Computed values

According to vdW-DF, Ba₄Zn₂In (R-3m, rhombohedral) has a DOS within ~0.2 eV of E_F of 0.751 states/eV per atom. According to LDA (VWN), a (10-10)-oriented VMoP₂ surface (P-3m1, trigonal) (10.9 Å slab) has a DOS within ~0.2 eV of E_F of 0.668 states/eV per atom. At the r²SCAN+SOC level, a (1 0 1)-oriented Ru₂IrSi₃ surface (P4/mmm, tetragonal) (5.6 Å slab) (remark: doubtful) shows a DOS within ~0.2 eV of E_F of 0.417 states/eV per atom. According to r²SCAN, NbRuNiAl (I-4m2, tetragonal) has a DOS within ~0.2 eV of E_F of 0.605 states/eV per atom and a ⟨v_F⟩ of 2.483 10⁵ m/s. According to HSE, the (100) surface of Sr2Pd4As3 (I-4m2) (4.3 Å film) (remark: doubtful) has a DOS within ~0.2 eV of E_F of 0.544 states/eV per atom. At the HSE level, Nb₅Ge (Cmmm, orthorhombic) shows a DOS within ~0.2 eV of E_F of 0.562 states/eV per atom. At the GGA-PBEsol level, Ir₂RhCo₃ (P3m1, trigonal) shows a DOS within ~0.2 eV of E_F of 1.177 states/eV per atom, an electron spin polarization in an energy window around E_F of -27.54 %, an arithmetic mean of the Voigt and Reuss shear moduli of 157.9 GPa, a Young's modulus E in the Hill approximation of 399.9 GPa, an elastic stiffness c11 of 555.7 GPa and an elastic stiffness c12 of 174.7 GPa. According to r²SCAN, Al₂C (P-3m1, trigonal) has a DOS within ~0.2 eV of E_F of 0.137 states/eV per atom. At the r²SCAN+rVV10 level, a (11-20)-oriented Mg₂Ni₃In surface (P6₃/mmc, hexagonal) (7.6 Å slab) shows a DOS within ~0.2 eV of E_F of 0.624 states/eV per atom. According to optB88-vdW, a (0 1 0)-oriented dimolybdenum carbide surface (Pnnm, orthorhombic) (7.8 Å slab) has a DOS within ~0.2 eV of E_F of 0.824 states/eV per atom. According to DFT-LDA, the (0001) surface of Ba2Ca7 (P-31m) (9.7 Å film) has a DOS within ~0.2 eV of E_F of 1.797 states/eV per atom. At the TM level, a (11-20)-oriented VPdS₂ surface (P-6m2, hexagonal) (9.2 Å slab) shows a DOS within ~0.2 eV of E_F of 0.595 states/eV per atom. According to DFT-LDA, a (001) film of Ta3Mo4 (about 11 Å thick ({100} on the underlying cubic axes), with Nb for the outermost Mo) has a DOS within ~0.2 eV of E_F of 1.145 states/eV per atom. At the optB88-vdW level, a (10-11)-oriented aluminum diboride surface (P6/mmm, hexagonal) (6.1 Å slab) shows a DOS within ~0.2 eV of E_F of 0.279 states/eV per atom. According to OFR2, MgYScAl (F-43m) has a DOS within ~0.2 eV of E_F of 0.632 states/eV per atom and a ⟨v_F⟩ of 3.364 10⁵ m/s. At the HSE12s level, Ca₃MgIn (Cmcm, orthorhombic) shows a DOS within ~0.2 eV of E_F of 0.441 states/eV per atom. At the HISS level, a (1 1 0)-oriented NbMo₄ surface (I4/m, tetragonal) (15.0 Å slab) shows a DOS within ~0.2 eV of E_F of 0.449 states/eV per atom. According to DFT-LDA, a (0 1 0)-oriented Mg₃In₂Ga surface (Cmmm, orthorhombic) (13.6 Å slab) (remark: doubtful) has a DOS within ~0.2 eV of E_F of 0.404 states/eV per atom. At the EV93 level, La₂Cu₂Ga (Immm, orthorhombic) shows a DOS within ~0.2 eV of E_F of 0.955 states/eV per atom. According to GGA-PBEsol, the (110) surface of ZrPt5Zn4 (P4/mmm) (6.1 Å film) (remark: doubtful) has a DOS within ~0.2 eV of E_F of 0.383 states/eV per atom. At the GGA-PBEsol level, a (11-20)-oriented Mo₄InGeC₂ surface (P-6m2, hexagonal) (6.2 Å slab) shows a DOS within ~0.2 eV of E_F of 0.761 states/eV per atom. According to r²SCAN, a (100)-oriented film of W₃Al₈ (~13 Å thick ({320} of the parent tetragonal lattice), outermost Al replaced by Ti) has a DOS within ~0.2 eV of E_F of 0.332 states/eV per atom. According to r²SCAN, a (1 1 0)-oriented Rh₈Ni surface (I4/mmm, tetragonal) (11.3 Å slab) has a DOS within ~0.2 eV of E_F of 1.576 states/eV per atom. According to GGA-PBEsol, the (101) surface of IrRh4Al5 (P4/mmm) (11.7 Å film) has a DOS within ~0.2 eV of E_F of 0.411 states/eV per atom.